Calculations on In substituting for Ga (site 2 of 3) in Zr2RuGa8 (P4/mmm) (1 in 32) with r2SCAN meta-GGA yield a ΔE_sub of 0.4 eV.
Calculations on the (110) surface of YSc2Ir3 (P4/mmm) (6.8 Å film) with r2SCAN meta-GGA yield a workfunction of 4.1 eV.
Calculations on a neutral Al-on-Y antisite in YNi4Al (Cmmm) (36-atom cell) with SOGGA yield a density of states N(E) averaged over approximately EF ± 0.4 eV of 0.727 states/eV per atom.
With DFT (PBEsol), we obtain for a neutral rhodium monovacancy (VRh) (site 1 of 4) in tetragonal Nb2Rh9Zn (P4/mmm, tetragonal) (48-atom simulation cell, with respect to the elemental phases) a formation enthalpy of 2.2 eV.
Calculations on a thin film exposing the (110) face of YMnAu4 (~8 Å thick, outermost Au replaced by Ag) with DFT (PBEsol) (remark: doubtful) yield a spin polarisation in the vicinity of the Fermi level of -18.95 %.
With DD-r²SCANH, we obtain for a tin-for-vanadium substitution (Sn_{V}) in monoclinic CoVO4 (C2/m, monoclinic) (1-in-6 replacement) a theoretical widest band gap in the vicinity of the Fermi level of 1.847 eV, a theoretical HOMO-LUMO energy gap ΔEHL of 1.847 eV, a cell spin magnetic moment of 1 μB and a maximum site-projected spin moment of 0.662 μB.
With DFT-LDA, we obtain for rhombohedral Al2B2P3Sb (R3m, rhombohedral) an effective mass of electrons of 0.36 m0.
With r²SCAN+D3(BJ), we obtain for a two-dimensional structure of rhombohedral Ca2SCl2 (R-3m, rhombohedral) (2-layer) an electron affinity χ of 3.2 eV.
With DFT (PBEsol), we obtain for a neutral Sn vacancy (4-fold site) in Ag6Sn5 (C2/m) (33-atom cell) a density of states N(E) averaged over approximately EF ± 0.4 eV of 0.354 states/eV per atom.
Calculations on the (100) surface of Nb2Se (C2/m) (20.8 Å film) with MACE-MPA-0 (machine-learned potential) yield a surface energy σ of 1.0 J m-2.
With N12, we obtain for a (11-20)-oriented rhombohedral MgCdSTe surface (R3m, rhombohedral) (d_slab = 4.3 Å) an E_vac − E_VBM of 5.7 eV.
With r2SCAN meta-GGA, we obtain for rhombohedral gallium oxide (R3m, rhombohedral) a lattice constant a of 3.153 Å and a cell length c of 17.91 Å.
With DFT (PBEsol), we obtain for the (110) surface of BaCuSn (C2/m) (8.3 Å film) a density of states N(E) averaged over approximately EF ± 0.2 eV of 0.524 states/eV per atom.
Calculations on a neutral Cs-on-K antisite in Cs2KRhF6 (Fm-3m) (40-atom cell) with HSE06 hybrid DFT yield a theoretical widest band gap in the vicinity of the Fermi level of 4.446 eV and a theoretical HOMO-LUMO energy gap ΔEHL of 4.446 eV.
Calculations on orthorhombic Pd2NiTe2 (Ibam, orthorhombic) with PET-OMat-S (machine-learned potential) yield a cell volume per atom of 19 A^3/atom.
With HSE06 hybrid DFT, we obtain for a (100)-oriented monoclinic Ag4ZnIn2 surface (C2/m, monoclinic) (d_slab = 17.4 Å) (remark: doubtful) a workfunction of 3.9 eV.
Calculations on a (10-10)-oriented hexagonal TaMnGe surface (P-62m, hexagonal) (d_slab = 5.6 Å) with HSE12s (remark: doubtful) yield a workfunction of 4.3 eV.
Calculations on a (110)-oriented tetragonal Rh3Cu4 surface (I4/mmm, tetragonal) (d_slab = 7.5 Å) with DFT-LDA yield a workfunction of 5.2 eV.
Calculations on cubic LiScPdGe (F-43m, cubic) with PBEsol+DMFT yield a max. long-lived d moment (PM state) of 0.015 μB and a highest instantaneous on-site magnetic moment of the d electrons of 0.767 μB.
Calculations on cubic Ti7VMo4Co4 (Fd-3m, cubic) (large pair separation) with rMS-RPBEl yield a density of states N(E) averaged over approximately EF ± 0.4 eV of 0.762 states/eV per atom.
With rev-vdW-DF2, we obtain for a (100)-oriented tetragonal HfZrNb2Si2 surface (I4mm, tetragonal) (d_slab = 5.7 Å) (remark: doubtful: it includes the strain energy of another functional's geometry) a surface energy σ of 2.6 J m-2.
Calculations on a neutral platinum monovacancy (VPt) in cubic CaLaPt4 (F-43m, cubic) (supercell size: 24 atoms) with HSE06 hybrid DFT yield a density of states N(E) averaged over approximately EF ± 0.4 eV of 0.489 states/eV per atom.
With rev-vdW-DF2, we obtain for monoclinic CuCl4 (C2/m, monoclinic) a cell volume per atom of 26 A^3/atom.
Calculations on trigonal RbMoTeO6 (P312, trigonal) with DFT (PBEsol) yield a cell volume per atom of 17 A^3/atom.
With DFT-LDA, we obtain for a (010)-oriented monoclinic MgZn3O4 surface (P2_1/m, monoclinic) (d_slab = 4.5 Å) a workfunction of 4.5 eV.
Calculations on the (001) surface of MnCoPt2Ni2 (P2/m) (19.0 Å film) with DFT (PBEsol) yield a net magnetic moment μ of 1.2 μB per atom.
Calculations on a (11-20)-oriented rhombohedral MnPdS2 surface (R-3m, rhombohedral) (d_slab = 6.2 Å) with HSE06 hybrid DFT (remark: doubtful: it includes the strain energy of another functional's geometry) yield a surface energy σ of 0.3 J m-2.
Calculations on an arsenic-for-germanium substitution (AsGe) (9-fold site) in orthorhombic NiCo2Ge2 (Pmma, orthorhombic) (1-in-12 replacement) with DFT (PBEsol) yield a density of states N(E) averaged over approximately EF ± 0.4 eV of 0.718 states/eV per atom.
Calculations on Ca substituting for Ta in C15 TaV2 (Fd-3m) (1 in 8) with TM yield a ΔE_sub of 4.2 eV.
Calculations on monoclinic Bi3SbO6 (Pc, monoclinic) with GW (G₀W₀@r²SCAN) yield a theoretical electronic band gap of 2.8 eV.
With MACE-MPA-0 (machine-learned potential), we obtain for Ba2TbNbO6 (I4/m) a formation energy per atom of -3.2 eV atom⁻¹.
With GFN1-xTB (tight binding), we obtain for triclinic Nb4GeSe8 (P-1, triclinic) a density of states N(E) averaged over approximately EF ± 0.4 eV of 0.791 states/eV per atom.